Calculated properties

Q: What does PBEsol give for Si7Ge (P-43m)?
A: The shear modulus (VRH average) is 60.26 GPa, the polycrystalline Young's modulus (Hill) is 148.0 GPa, the C11 is 151.4 GPa, the C12 is 60.19 GPa and the C44 is 72.64 GPa.

Task: estimate the PBEsol result for HgCdSTe (P3m1) (-0.75% uniaxial strain along [11-20]) (remark: without LO-TO splitting).
Answer: highest phonon wavenumber at q = 0 (without LO–TO splitting) 241 cm^-1

Q: What does r2SCAN give for InGa2N3 (P-3m1)?
A: The C33 is 477.8 GPa, the C44 is 119.8 GPa, the ν_VRH is 0.258, the longitudinal acoustic velocity (polycrystalline average) is 7.021 km/s, the aggregate shear-wave velocity V_S is 4.010 km/s and the elastic Debye temperature θ_D is 606.9 K.

Q: What does CHGNet 0.3.0 (machine-learned potential) give for AgKBr2 (P-3m1) (+0.75% biaxial strain in the (0001) plane)?
A: The total energy per atom referenced to zero strain is 0.235 meV per atom and the mean biaxial stress (tension positive) is 0.164 GPa.